Computed values

Calculations on Mg<sub>Ga</sub> in alpha-Ga<sub>2</sub>O<sub>3</sub> (+1 charge state, 1 × 10²⁰ defects per cm³, excluding phonon scattering by free carriers) with HSE06 (partly with r2SCAN force constants) + T-matrix and Boltzmann transport (remark: the same calculation in r2SCAN missed its lab check on dopants that give free carriers) yield an avg. phonon-defect scattering rate (ΔM only, f = 1.5 THz) of 0.099 ns⁻¹, an avg. phonon-defect scattering rate (ΔM only, f = 2 THz) of 0.32 ns⁻¹, an avg. phonon-defect scattering rate (ΔM only, f = 3 THz) of 1.8 ns⁻¹, an avg. phonon-defect scattering rate (ΔM only, f = 4 THz) of 8.7 ns⁻¹, an avg. phonon-defect scattering rate (ΔM only, f = 6 THz) of 36 ns⁻¹ and an avg. phonon-defect scattering rate (ΔM only, f = 8 THz) of 46 ns⁻¹.
With ωB97M-V//r2SCAN+rVV10, we obtain for the reaction Ga(CH3)3(g) → Ga(CH3)2* + CH3* (dissociative adsorption; Ga(CH3)2 goes to the N atom and CH3 to the Al atom) at two top atoms that face each other across a trough (bare Al and bare N) on clean AlN(10-10) surface (surface supercell of 1.23 nm²) (remark: r2SCAN+rVV10 missed its lab check on barriers; a higher saddle may lie on the way; the saddle covers only a later part of the step; the saddle may be that of another motion) an activation energy from the start of the reaction path of 0.03 eV and an E<sub>TS</sub> − E(separated reactants) of -2.10 eV.
Calculations on SiHCl<sub>2</sub> on dmap-precovered Ni/Si-terminated NiSi(111) (1.9 dmap/nm²) (1.54 nm² cell, dmap: 1-dimethylamino-2-propoxide) with r2SCAN+rVV10//rev-vdW-DF2 (remark: the same calculation in rev-vdW-DF2 missed its lab check on clean surfaces; the layer has a lower arrangement that the search missed) yield a formation energy E<sub>f</sub> with respect to gaseous HCl, SiH<sub>4</sub> and H<sub>2</sub> of -2.95 eV.
With HSE06 hybrid DFT, we obtain for Nb on Hf's site next to a vacancy of O in monoclinic HfO2 (space group P21/c) (charge -1, spin 1, on the O site with 4 Hf at a mean 2.20 Å, about C1 symmetry, nucleus: Hf with 6 O at 2.07 to 2.20 Å, 3.27 Å from the atom with the most spin) (remark: hardly checked against measurements for such a metal; the isotropic part lacks core polarization) an isotropic component of the ¹⁷⁷Hf hyperfine tensor of -10.3 MHz and a ¹⁷⁷Hf anisotropic hyperfine parameter b (A∥ = a + 2b) of 1.15 MHz.
Calculations on the gas-phase reaction HfHI<sub>3</sub> + H<sub>2</sub> → HfH<sub>2</sub>I<sub>2</sub> + HI with collision-limit rate theory on CCSD(T)//ωB97X-D3(BJ) (remark: the same calculation in ωB97M-V missed its lab check on rates; no saddle was found, and the real rate may be far lower) yield a common logarithm of an upper bound on the second-order rate coefficient in cm³ molecule⁻¹ s⁻¹ at 100 °C in the infinite-pressure limit of -34.7, a common logarithm of an upper bound on the second-order rate coefficient in cm³ molecule⁻¹ s⁻¹ at 200 °C in the infinite-pressure limit of -28.8, a common logarithm of an upper bound on the second-order rate coefficient in cm³ molecule⁻¹ s⁻¹ at 300 °C in the infinite-pressure limit of -25.0 and a common logarithm of an upper bound on the second-order rate coefficient in cm³ molecule⁻¹ s⁻¹ at 400 °C in the infinite-pressure limit of -22.4.
Calculations on the gas-phase protolysis MoHCp(CO)3 + HI → MoCpI(CO)3 + H2 with ωB97M-V on a saddle from the learned potential OrbMol-v2 (remark: not checked against measurements; DFT didn't confirm this saddle) yield a singlet transition-state energy without ZPE relative to the free reactants of 106.5 kJ/mol.
With r2SCAN meta-GGA, we obtain for an In atom (bonded to 6 O; 3.93 Å from the defect) at an O vacancy holding one H (charge +1; as H on metal; the missing O was bonded to 2 In and 2 Zn; nearest metals Zn at 2.0 Å, In at 2.1 Å, Zn at 2.1 Å, In at 2.5 Å and Zn at 2.9 Å) in amorphous InZnO_x (In/Zn = 1/2) (remark: such values missed their lab check, which had only other elements; a learned potential made the glass) a ¹¹⁵In C_Q of 98 MHz and a quadrupolar asymmetry parameter η<sub>Q</sub> of 0.85.
With LAK on r2SCAN geometries, we obtain for an In atom (bonded to 6 O; 3.90 Å from the defect) at interstitial H (charge -1; as H on metal; nearest metals In at 1.8 Å, In at 2.2 Å, Zn at 2.8 Å, In at 3.2 Å and Ga at 3.4 Å) in amorphous indium gallium zinc oxide with an atomic ratio of In:Ga:Zn = 3:2:1 (remark: such values missed their lab check, which had only other elements; a learned potential made the glass; usually not the lowest form at this charge) a ¹¹⁵In C_Q of 349 MHz.
With HSE06 ΔSCF on r2SCAN+rVV10 geometries, we obtain for a surface Cl atom (bonded to Si, and to C of the adsorbate; 0.1 Å above the adsorbate-free surface's top heavy atom) beside intact adsorbed CH2 on Cl–Si(100)(2×1) with one Si–Cl bond per dimer atom (surface concentration Γ = 0.85 nm⁻²) (remark: at best metastable, as a reacted form is lower) a Cl 2p3/2 core ionization energy (relative to the vacuum level of the surface with no adsorbate, calibrated using one experimental peak) of 206.26 eV.
With r2SCAN meta-GGA, we obtain for an In atom (bonded to 6 O at 2.03 to 2.33 Å) in amorphous InGaO_x (In/Ga = 3/1) (no defects, quench #8) (remark: such values missed their lab check, which had only other elements; a learned potential made the glass) a ¹¹⁵In C_Q of 184 MHz and a quadrupolar asymmetry parameter η<sub>Q</sub> of 0.56.
With r2SCAN+rVV10//rev-vdW-DF2, we obtain for the reaction AlH3(N(CH3)3)* → AlH3* + N(CH3)3* on Al-terminated Al3Ta(110) precovered with 7.2 Br per nm² (A = 1.4 nm²) (remark: the same calculation in rev-vdW-DF2 missed its lab check on clean surfaces' barriers; the surface itself rearranges; the layer has a lower arrangement that the search missed; may include a further rebuilding of the surface; the saddle is mainly another motion than the bond's breaking) a forward activation barrier from the adsorbed reactant of 0.78 eV.
Calculations on C on Si's site next to N on C's site in 3C-SiC (space group F-43m) (3C polytype, charge 0, C3v symmetry, local vibrational mode: the only one, mostly of atoms other than the defect's C and N, 2-fold degenerate, in a phonon gap) with HSE06 at r2SCAN's lattice (remark: its lab check passed, but had no case like this) yield an ω<sub>harm</sub> of 724 cm⁻¹.
Calculations on an O atom (neighbours Ga at 2.01 Å (which has 4 O), In at 2.17 Å (5 O), In at 2.19 Å (6 O), In at 2.22 Å (5 O); 1.63 Å from the defect) at an O vacancy (charge +2; the missing O was bonded to 4 In; nearest metals In at 2.1 Å, In at 2.2 Å, In at 2.2 Å, In at 2.2 Å and Ga at 3.4 Å) in amorphous InGaO_x (In/Ga = 1/1) (broadening width 1 eV, energies corrected to reproduce the experimental peak in ZnO) with r2SCAN with a full core hole (remark: not checked against measurements; a learned potential made the glass) yield a σ<sub>peak</sub> (O K-edge absorption, 1st of 4 peaks) of 1.25 Mb, an O K-edge XAS peak cross-section (peak 2 of 4) of 0.84 Mb, an O K-edge NEXAFS cross section at the 3rd of 4 maxima of 0.51 Mb and an O K-edge absorption cross section at the 4th of 4 peaks of 0.37 Mb.
With rev-vdW-DF2, we obtain for the band of the skeletal bend at C bonded to Mo and O (mixed with the skeletal bend at Mo bonded to five C and N; one mode per cell) at the reacting site after the step Mo(CO)6 → Mo(CO)5* + CO on β-Si<sub>3</sub>N<sub>4</sub>(0001) surface terminated with 6.0 NH<sub>2</sub> and 6.0 NH per nm² (simulation cell of 1.5 nm²) (remark: such values missed their lab check in r2SCAN+rVV10; the product may have lower forms) a harmonic vibrational wavenumber ν̃ of 472 cm⁻¹.
With GGA-PBEsol, we obtain for bulk diffusion of B in Ru (remark: the same calculation in r2SCAN missed its lab check) a sum of migration energy and any defect formation energy of 1.81 eV.
With transition-state theory on r2SCAN+rVV10, we obtain for isolated Co_ad on Al(111) (biaxial tension, ε = 1.5%) (remark: not checked against measurements; the adatom is metastable, as it's lower once it enters or rearranges the surface; functionals disagree on its spin; the prefactor is assumed, and may be tenfold off) a jump rate per path along the easiest diffusion direction at 25 °C of 1.7e+10 s⁻¹, a jump rate per path along the easiest diffusion direction at 100 °C of 6.9e+10 s⁻¹ and a jump rate per path along the easiest diffusion direction at 250 °C of 3.7e+11 s⁻¹.
Calculations on gaseous BCl2(NiPr2) (name: dichloro(diisopropylamino)borane) with ωB97M-V//ωB97X-D3(BJ) (remark: the ion is at best metastable) yield a weight of B-centered 2p orbitals in the relaxed anion's excess-electron orbital of 47 %, a weight of Cl-centered 3p orbitals in the relaxed anion's excess-electron orbital of 18 %, a weight of B-centered 2s orbitals in the relaxed anion's excess-electron orbital of 15 %, an excess-electron MO fraction outside the free atoms' occupied AO shells (optimized anion) of 12 % and an RMS radius of the excess-electron orbital in the relaxed anion of 1.9 angstrom.
With rev-vdW-DF2, we obtain for one Zn atom in Cu(100) (substitutional site, top surface layer) (remark: this method missed its lab check on pure metals) an E<sub>sub</sub> (Zn replacing Cu, solid Zn and Cu as references) of -0.50 eV and an energy change on moving the impurity to this site from an equivalent site 5.4 Å below the surface of -0.25 eV.
Calculations on an O atom (bonded to 1 Ga and 2 Zn; 3.26 Å from the defect) at interstitial H (charge -1; as a hydroxyl; nearest metals Ga at 2.5 Å, Zn at 2.6 Å, Zn at 2.6 Å, Zn at 2.9 Å and Ga at 2.9 Å) in amorphous In-Ga-Zn oxide (In:Ga:Zn = 1:1:4) with r2SCAN meta-GGA (remark: such values missed their lab check; a learned potential made the glass; it may ionize in a larger cell; metals trap two of the electrons, and in HSE06 such forms are almost never as stable as charge +1) yield a ¹⁷O quadrupolar coupling constant C_Q of 4.93 MHz and a quadrupolar asymmetry parameter η<sub>Q</sub> of 0.18.
With RPBE ΔSCF on r2SCAN+rVV10 geometries, we obtain for a C atom (bonded to 3 H and Al) of intact adsorbed AlMe2(OiPr) on clean, distorted cubic TaN(100) surface (surface concentration Γ = 0.65 nm⁻²) (remark: not checked against measurements; the thin slab distorts; the surface is metastable, as it has a lower form; the slab is probably too thin, so it may be 0.4 eV off; the hole is probably overscreened in this small cell) a C 1s CLS (reference: C bonded to 3 H and Al in gas-phase Al(CH3)2(OiPr), work function φ of the adsorbate-free surface added) of -1.59 eV.
With ωB97M-V/C-PCM//B3LYP-D4, we obtain for Ge–Si bond oxidation in GeH(SiH<sub>3</sub>)(OH)-SiH<sub>3</sub> (SiGe cluster model) by aqueous H<sub>2</sub>SO<sub>5</sub> (stepwise oxidation, alternative to the lowest path found, 3 added explicit waters, 1 M preassembled etchant) (remark: this method missed its lab check; ωB97M-V's barriers for Ge and SiGe are far above those from measured etch rates) a largest free energy barrier at 25 °C measured from the reactants or any preceding minimum of 92.1 kJ/mol.
Calculations on the band of the bend of CH bonded to two C and Co (mixed with the C-C stretch of CH bonded to two C and Co; the 3rd highest in wavenumber of 6 such; 2 modes per cell) at the reacting site after the step CoCp(CO)2 → Co(C5H5)(CO)* + CO* on bare Mo(110) (1.1 nm² cell) with r2SCAN+rVV10 (remark: such values missed their lab check in r2SCAN+rVV10; the product may have lower forms) yield a harmonic vibrational frequency (intensity-weighted average) of 1062 cm⁻¹.
With GGA-PBEsol, we obtain for polar orthorhombic (Pca21) HfO2 with Ce on 6.25% of the cation sites ((001) film at +3% biaxial strain, one quasi-random Hf30Ce2O64 cell, uniform polarization reversal through the tetragonal structure) (remark: not checked against measurements; the tetragonal structure is no minimum here, so the path may pass by others) an energy difference between the reversed and initial states at fixed dopant positions of 3.0 meV per formula unit and a P<sub>sp</sub> (half the switching charge along c) of 39.8 μC/cm².
Calculations on a surface In atom (bonded to 3 As, and to F of the adsorbate; 0.5 Å below the adsorbate-free surface's top heavy atom) beside reacted SF6 (split into F3S (with no bond to the surface), F (on In), F (on As) and F (on Ga)) on bare In0.5Ga0.5As(110) (coverage 0.69 per nm²) with PBEsol ΔSCF on r2SCAN+rVV10 geometries (remark: its lab check passed, but had no case like this; the alloy is an ordered stand-in; its calibration, in a metal, may not carry over; other products may be lower) yield an In 3d5/2 core ionization energy (relative to the vacuum level of the surface with no adsorbate, calibrated using one experimental peak) of 449.20 eV.
With r2SCAN meta-GGA, we obtain for vacancy-assisted Zn migration in V<sub>2</sub>AlC (space group No. 194) (substitutional on the Al site, paired with V_Al) (remark: not checked against measurements; activation energies built on it missed their lab check) an activation energy for migration within the (001) plane of 0.83 eV and a maximum saddle-point energy of the dopant-moving jumps, with the lowest dopant–vacancy pair as zero of 0.70 eV.
Calculations on the second intermediate in the aqueous cleavage of the Si-N bond of Si(NH2)2(OH)-N(SiH3)2 (a cluster model of silicon nitride) by HF with H3PO4 (3 further explicit waters, etchant at 1 mol/L, its parts already together, associative path; at this point: adduct) with ωB97M-V/SMD//B3LYP-D4 yield a bond order (Wiberg) of the Si–N linkage to the departing fragment of 0.69, an IAO atomic charge at the Si centre of 1.79 e and an IAO charge on the leaving N of -1.34 e.
With DFT-LDA, we obtain for an antiparallel bilayer of CdI2 in AbC AcB stacking (sites lettered from the bottom, anions in capitals) (remark: not checked against measurements) an interlayer gap Δz between the interfacial atomic planes of 3.279 angstrom, an electrostatic potential of the top vacuum region relative to the bottom one of 9.4 mV, a rigid-layer shear (C) mode frequency of 12.8 cm⁻¹, a rigid-layer breathing mode frequency of 23.8 cm⁻¹ and a V<sub>top</sub> − V<sub>bottom</sub> (mean electrostatic potential at each layer's atoms) of 11.4 mV.
Calculations on the ligand transfer F* + HCOOH → HCOO* + HF, which hands HCOO to a top Zr atom (originally bonded to 6 F) on β-ZrF<sub>4</sub> (100) surface (cell area 1.54 nm²) with r2SCAN+rVV10 (remark: not checked against measurements; the product has a lower form) yield a reaction energy from the separated reactants to the separated products of 0.56 eV and a reaction energy of the product desorption step of 0.89 eV.
Calculations on interstitial H near the interfaces of the HfO<sub>2</sub>/SiO<sub>2</sub> stack on Si(110) (6.5 Å into the Si from interface 1, the upper (110) face of Si against SiO2, bonded to 2 Si at charge +1, bonded to 1 Si at charge -1, Fermi level at the VBM of Si, against H2 molecules) with HISS (remark: one site in one model; not checked against measurements) yield a formation energy (q = +1) of 0.68 eV, a formation energy (q = 0) of 1.93 eV and a formation energy (q = -1) of 2.81 eV.
With r2SCAN meta-GGA, we obtain for an In atom (bonded to 6 O at 2.13 to 2.39 Å) in amorphous In-Ga-Zn oxide (In:Ga:Zn = 1:1:2) (defect-free, quenched sample 8) (remark: such values missed their lab check, which had only other elements; a learned potential made the glass) a ¹¹⁵In C_Q of 127 MHz and a quadrupolar asymmetry parameter η<sub>Q</sub> of 0.47.
With HSE06 hybrid DFT, we obtain for a near-interface C_Si defect in SiO<sub>2</sub>/4H-SiC(1-100) (layer: amorphous SiO<sub>2</sub>, distance from interface 1: 0.3 Å, bonded atoms: 1 C + 3 O) (remark: one site in one model) a spin-only total magnetic moment of the supercell, charge state 0 of 0.00 Bohr magnetons, a shortest bond length of the C atom, to O, charge state 0 of 1.380 angstrom and an IAO charge of the C atom, charge state 0 of 0.62 e.
Calculations on a single Zr-for-Al substitution 2.1 Å under the mixed Al–Ru termination of RuAl(110) with RPBE on rescaled rev-vdW-DF2 geometries (remark: the same calculation in rev-vdW-DF2 missed its lab check on pure metals) yield an E<sub>sub</sub> (Zr replacing Al, solid Zr and Al as references) of -0.13 eV and an energy change on moving the impurity to this site from an equivalent site 4.2 Å below the surface of -0.10 eV.